Computed values

r²SCAN+rVV10 run on bare TiN(100) slab, reaction MoCl5 → MoCl4* + Cl* at a full inhibitor layer of butanoic acid (bound by nPrCOOH → C4H7O2* + ½ H2; 5.6 per nm²), 1.78 nm² supercell (remark: an unconfirmed saddle) finished: reacting Mo-Cl distance at the transition state = 5.34 Å, reacting Cl-Ti distance at the transition state = 3.15 Å